According to GGA-PBEsol, a WP2(110) slab in No. 12 (5.8 Å film) has a mean distance to the nearest neighbour of 2.365 Å, a distance between the film's outermost nuclei of 4.841 Å and a shortest distance between two atoms of 2.247 Å.

At the GGA-PBEsol level, the (110) surface of AuAgIn in F-43m (11.3 Å film) shows a mean distance to the nearest neighbour of 2.736 Å, a distance between the film's outermost nuclei of 9.040 Å and a shortest distance between two atoms of 2.724 Å.

According to GGA-PBEsol, a HfTiO4(110) slab in No. 26 (3.6 Å film) has a mean distance to the nearest neighbour of 1.868 Å, a distance between the film's outermost nuclei of 2.510 Å and a shortest distance between two atoms of 1.829 Å.

At the PBE+D3(BJ) level, a freestanding sheet of CuSe in No. 129 (1 layer) shows a mean distance to the nearest neighbour of 2.438 Å, a height between the outermost atoms of 3.270 Å and a lattice constant a of 3.617 Å.